amorphous InGaZnO_x (In/Ga/Zn molar ratio 1/3/6), Zn atom (bonded to 4 O; 3.51 Å from the defect) at interstitial H (charge +1; as a hydroxyl; nearest metals Ga at 2.4 Å, Ga at 2.5 Å, Zn at 2.8 Å, In at 3.4 Å and Zn at 3.5 Å)
functional: LAK on r²SCAN geometries
remark: such values missed their lab check; a learned potential made the glass
quadrupole coupling C_Q of ⁶⁷Zn: 13.0 MHz

amorphous GaZnO_x (Ga/Zn = 1/2), Zn atom (bonded to 4 O; 3.44 Å from the defect) at an O vacancy holding one H (charge +1; as H on metal; the missing O was bonded to 4 Zn; nearest metals Zn at 1.7 Å, Zn at 1.9 Å, Zn at 2.1 Å, Zn at 2.4 Å and Zn at 3.4 Å)
functional: r2SCAN
remark: such values missed their lab check; a learned potential made the glass
quadrupole coupling C_Q of ⁶⁷Zn: 31.9 MHz
field-gradient asymmetry η: 0.44

amorphous GaZnO_x (Ga/Zn = 1/5), Zn atom (bonded to 4 O; 3.28 Å from the defect) at an O vacancy holding one H (charge +1; as H on metal; the missing O was bonded to 1 Ga and 3 Zn; nearest metals Zn at 1.9 Å, Ga at 2.0 Å, Zn at 2.0 Å, Zn at 2.4 Å and Zn at 3.1 Å)
functional: HSE06 on r²SCAN geometries
remark: such values missed their lab check; a learned potential made the glass
quadrupole coupling C_Q of ⁶⁷Zn: -20.1 MHz

amorphous InZnO_x (In/Zn = 1/5), Zn atom (bonded to 4 O; 3.88 Å from the defect) at an O vacancy holding two H (charge 0; as two H on metals; the missing O was bonded to 4 Zn; nearest metals Zn at 1.9 Å, Zn at 1.9 Å, Zn at 2.3 Å, Zn at 2.4 Å and Zn at 3.1 Å)
functional: r2SCAN
remark: such values missed their lab check; a learned potential made the glass
quadrupole coupling C_Q of ⁶⁷Zn: 13.7 MHz
field-gradient asymmetry η: 0.61

amorphous In-Zn oxide (In:Zn = 1:2), Zn atom (bonded to 4 O; 3.78 Å from the defect) at an O vacancy (charge 0; the missing O was bonded to 2 In and 2 Zn; nearest metals In at 1.7 Å, Zn at 2.1 Å, Zn at 2.4 Å, In at 2.6 Å and Zn at 3.2 Å)
functional: HSE06 on r²SCAN geometries
remark: such values missed their lab check; a learned potential made the glass; it may ionize in a larger cell; the sign means little, as η is near 1
quadrupole coupling C_Q of ⁶⁷Zn: 12.1 MHz

amorphous GaZnO_x (Ga/Zn = 1/1), Zn atom (bonded to 4 O; 2.62 Å from the defect) at interstitial H (charge +1; as a hydroxyl; nearest metals Zn at 2.4 Å, Zn at 2.4 Å, Zn at 2.6 Å, Ga at 2.7 Å and Zn at 2.7 Å)
functional: HSE06 on r²SCAN geometries
remark: such values missed their lab check; a learned potential made the glass; includes a lasting rearrangement of the glass; the sign means little, as η is near 1
quadrupole coupling C_Q of ⁶⁷Zn: 20.7 MHz

amorphous InGaZnO_x (In/Ga/Zn molar ratio 2/1/3), Zn atom (bonded to 4 O at 1.98 to 2.06 Å), defect-free, quenched sample 3
functional: HSE06 on r²SCAN geometries
remark: such values missed their lab check; a learned potential made the glass
quadrupole coupling C_Q of ⁶⁷Zn: -19.9 MHz